According to r2SCAN+U, V4MgO8 in C2, monoclinic has an electron band mass of 5.20 m₀.

According to r2SCAN+rVV10, CdCs4Cl6 in R-3c, rhombohedral has an electron band mass of 0.52 m₀.